Simulation summary

r²SCAN gives a Te-for-O substitution in monoclinic HfO<sub>2</sub> (at the O site with 3 Hf neighbors (average distance 2.08 Å), spin moment 0 μB in the +2 charge state and 1 μB in the +1 charge state) (remark: it has rearranged away from the named sites; one charge is never the lowest (negative U); the host also self-traps holes; such barriers missed their lab check, and real ones can be far lower) a classical capture barrier from the configuration-coordinate curves (hole capture at charge +1) of 0.18 eV and a Marcus capture barrier (hole capture at charge +1) of 0.08 eV.